With r²SCAN+U, we obtain for Cr3O6V in R3 (gap: own, wavelength: 589, thickness: 500) a Δn(589 nm) of 0.069.